Simulation summary

DFT-r2SCAN predicts that a (110) slab of tetragonal Co4PdAl5 in P4/mmm (6.0 Å film) has a net magnetization of 0.29 Bohr magnetons per atom.
DFT-PBEsol predicts that the (10-11) surface of V3Mn2Al2 in R-3m (7.0 Å film) has a net magnetization of 0.32 Bohr magnetons per atom.
HSE12s gives a (110) slab of tetragonal RhNi4 in I4/mmm (3.6 Å film) (remark: doubtful: the run may have ended in a false, metastable or unconverged electronic or spin state) a net magnetization of 1.22 Bohr magnetons per atom.
DFT-PBEsol gives the (001) surface of IrCo4 in I4/mmm (8.5 Å film) a net magnetization of 1.34 Bohr magnetons per atom.
DFT-PBEsol predicts that the (100) surface of RuCoNiAl in I-4m2 (7.2 Å film) has a net magnetization of 0.61 Bohr magnetons per atom.
DFT-r2SCAN gives a (001) slab of monoclinic Fe2Co3Ni4 in C2/m (10.5 Å film) a net magnetization of 1.58 Bohr magnetons per atom.
DFT-r2SCAN predicts that full-Heusler MnCo2Al has a net magnetization of 1.04 Bohr magnetons per atom. In the lab, it shows a saturation moment per atom of 1 μB.
DFT-r2SCAN predicts that Co3NiO8 in R-3m has a net magnetization of 0.25 Bohr magnetons per atom.
DFT-PBEsol gives tetragonal AgFeRh4Ga2 in P4/mmm a net magnetization of 0.56 Bohr magnetons per atom.
HISS gives a (010) slab of orthorhombic Pd3NiZn2 in Cmmm (19.0 Å film) a net magnetization of 0.17 Bohr magnetons per atom.
vdW-DF-C09 predicts that orthorhombic WV2IrO8 in Imm2 has a net magnetization of 0.17 Bohr magnetons per atom.
BEEF-vdW gives a (10-10) slab of hexagonal WNi2 in P6/mmm (3.5 Å film) a net magnetization of 0.53 Bohr magnetons per atom.
DFT-HSE06 predicts that a (100) slab of tetragonal Fe2PtNi in I4/mmm (3.6 Å film) has a net magnetization of 2.04 Bohr magnetons per atom.
DFT-HSE06 gives Rb2MnI6 in Fm-3m a net magnetization of 0.33 Bohr magnetons per atom.
BEEF-vdW gives monoclinic CoPdNi4 in C2/m a net magnetization of 0.76 Bohr magnetons per atom.
vdW-DF2 predicts that trigonal Fe2Mn in P-3m1 has a net magnetization of 1.68 Bohr magnetons per atom.
HISS predicts that Dy2O2S in P-3m1 has a net magnetization of 2.00 Bohr magnetons per atom.
DFT-PBEsol gives a (101) slab of tetragonal NdCo2P2 in I4/mmm (3.5 Å film) (remark: doubtful: the cells may be in different spin or electronic states, so their differences needn't come from the stated change) a net magnetization of 0.43 Bohr magnetons per atom.
vdW-DF-cx gives a (11-20) slab of rhombohedral NiCuF6 in R-3 (12.2 Å film) (remark: doubtful) a net magnetization of 0.13 Bohr magnetons per atom.
DFT-HSE06 predicts that tetragonal MgNbCo2 in P4/mmm has a net magnetization of 0.47 Bohr magnetons per atom.
rev-vdW-DF2 predicts that a film with its surfaces parallel to the (0001) planes of HfTa2Nb2 (about 10 Å thick (on the ordered crystal's own axes), with Ti for the outermost Ta) has a net magnetization of 0.14 Bohr magnetons per atom.
HSEsol gives a (110) slab of orthorhombic TiVO4 in C2221 (13.8 Å film) a net magnetization of 0.17 Bohr magnetons per atom.
DFT-r2SCAN predicts that rhombohedral Ti6Zn7 in R-3m has a net magnetization of 0.28 Bohr magnetons per atom.
rev-vdW-DF2 predicts that CrSb3S8 in R-3m has a net magnetization of 0.14 Bohr magnetons per atom.